Computed values

* trigonal As2S3 (diarsenic trisulfide) in No. 144: r2SCAN+rVV10 density 3.16 g/cm³, energy above competing phases 35 meV/atom, cohesive energy 3.21 eV/atom; vs observed: As2S3 (auripigment (orpiment), P21/c): density 3.49 g/cm³; As2S3 (phase not stated): cohesive energy 3.32 eV per atom (heats of formation)
* hexagonal BN (boron nitride) in No. 194: r2SCAN meta-GGA density 2.21 g/cm³, energy above competing phases -1220 meV/atom, cohesive energy 6.87 eV/atom; vs observed: density 2.28 g/cm³ (h-BN, 298 K), cohesive energy 6.6 eV per atom (hexagonal)
* tetragonal BiCuOSe (bismuth copper selenium oxide) in No. 129: r2SCAN meta-GGA density 8.81 g/cm³, energy above competing phases -8 meV/atom, cohesive energy 3.61 eV/atom; vs observed: density 8.9 g/cm³ (298 K, theoretical density from cell)
* monoclinic Y7O6F9 in No. 13: r2SCAN meta-GGA density 5.09 g/cm³, energy above competing phases 14 meV/atom, cohesive energy 6.68 eV/atom
* hexagonal Al12Os4Pr3 in No. 194: r2SCAN meta-GGA density 7.55 g/cm³, energy above competing phases -25 meV/atom, states at Fermi level 0.41 per eV per atom
* trigonal Ga2GeSe in No. 164: HSE06 hybrid DFT density 4.83 g/cm³, energy above competing phases 132 meV/atom
* Pd3ZnAl2 in Pmma: r2SCAN meta-GGA density 8.60 g/cm³, cohesive energy 4.29 eV/atom, states at Fermi level 0.331 per eV per atom
* monoclinic Ni5O6 in No. 12: r2SCAN+U density 6.10 g/cm³, energy above competing phases 67 meV/atom, states at Fermi level 0.07 per eV per atom
* monoclinic In2Se3 (diindium triselenide) in No. 8: r2SCAN+rVV10 density 5.96 g/cm³, energy above competing phases -20 meV/atom, cohesive energy 3.35 eV/atom; vs observed: In2Se3 (hexagonal): density 5.8 g/cm³ (298 K); In2Se3 (phase not stated): cohesive energy 3.05 eV per atom (heats of formation)
* orthorhombic CrVO4H2 in No. 31: r2SCAN+rVV10 density 4.22 g/cm³, energy above competing phases 10 meV/atom, cohesive energy 5.13 eV/atom
* orthorhombic Al2MgSiN4 in No. 62: r2SCAN+rVV10 density 3.20 g/cm³, energy above competing phases 20 meV/atom, cohesive energy 5.70 eV/atom
* rhombohedral Zr6Al2ZnN9 in No. 160: r2SCAN meta-GGA density 6.21 g/cm³, cohesive energy 6.44 eV/atom, states at Fermi level 0.197 per eV per atom
* orthorhombic BaLiN2 in No. 38: r2SCAN meta-GGA density 4.45 g/cm³, energy above competing phases 195 meV/atom, cohesive energy 3.69 eV/atom
* tetragonal Mg2Ba3As2F4 in No. 139: r2SCAN meta-GGA density 4.65 g/cm³, energy above competing phases 1 meV/atom, cohesive energy 4.54 eV/atom
* rhombohedral Be3Ni5GeSi in No. 160: r2SCAN meta-GGA density 7.07 g/cm³, cohesive energy 4.73 eV/atom, states at Fermi level 0.457 per eV per atom
* rhombohedral Sn29Zn5Ba4K2 in No. 146: r2SCAN+rVV10 density 5.66 g/cm³, cohesive energy 3.28 eV/atom
* rhombohedral Dy3O4F in No. 166: r2SCAN meta-GGA density 8.93 g/cm³, energy above competing phases 35 meV/atom
* monoclinic PtBaH3 in No. 15: r2SCAN+rVV10 density 7.58 g/cm³, energy above competing phases 29 meV/atom, cohesive energy 3.72 eV/atom
* trigonal Ga2CaSi2As2 in No. 164: r2SCAN+rVV10 density 4.19 g/cm³, energy above competing phases 12 meV/atom, cohesive energy 3.98 eV/atom
* orthorhombic SiOS in No. 19: r2SCAN+D4 density 2.42 g/cm³, energy above competing phases 85 meV/atom
* trigonal Al3Y3La3LiTe2Se12 in No. 143: r2SCAN+rVV10 density 5.32 g/cm³, energy above competing phases 47 meV/atom, cohesive energy 4.91 eV/atom
* triclinic BF13SeOC2 in No. 1: r2SCAN+D4 density 2.41 g/cm³, energy above competing phases 41 meV/atom
* InBi2 in P4/nmm: r2SCAN meta-GGA density 9.20 g/cm³, energy above competing phases 114 meV/atom, cohesive energy 2.26 eV/atom, states at Fermi level 0.63 per eV per atom
* corundum-type V2O3 in R-3c: r2SCAN meta-GGA density 5.02 g/cm³, energy above competing phases -38 meV/atom, cohesive energy 6.23 eV/atom, states at Fermi level 0.44 per eV per atom; vs observed: density 5.021 g/cm³ (karelianite, corundum type, from X-ray cell), cohesive energy 6.21 eV per atom (heats of formation)
* monoclinic InBi2K3S6 in No. 12: r2SCAN+rVV10 density 4.52 g/cm³, energy above competing phases 12 meV/atom, cohesive energy 3.42 eV/atom
* Ra4Ba4PtHf7O24 in P3m1: r2SCAN+rVV10 density 9.15 g/cm³, energy above competing phases 33 meV/atom, cohesive energy 6.84 eV/atom
* rhombohedral Hf7ZnY8N16 in No. 166: r2SCAN meta-GGA density 9.08 g/cm³, energy above competing phases 60 meV/atom, cohesive energy 6.72 eV/atom, states at Fermi level 0.18 per eV per atom
* Zn5O8H8Br6 in P-1: r2SCAN+rVV10 density 4.04 g/cm³, energy above competing phases -17 meV/atom, cohesive energy 3.28 eV/atom
* monoclinic CuO (copper(II) oxide) in No. 14: r2SCAN+U density 6.67 g/cm³, energy above competing phases 41 meV/atom; vs observed: CuO (tenorite, C2/c): density 6.4 g/cm³
* orthorhombic HgS (mercuric sulfide) in No. 62: r2SCAN+D4 density 7.75 g/cm³, energy above competing phases 23 meV/atom; vs observed: HgS (cinnabar, P3121): density 8.12 g/cm³ (293 K)
* rhombohedral SnSrN2 in No. 166: r2SCAN+rVV10 density 6.79 g/cm³, energy above competing phases 56 meV/atom, cohesive energy 4.24 eV/atom
* In2Se5 in C2: r2SCAN+rVV10 density 5.24 g/cm³, energy above competing phases 38 meV/atom, cohesive energy 3.12 eV/atom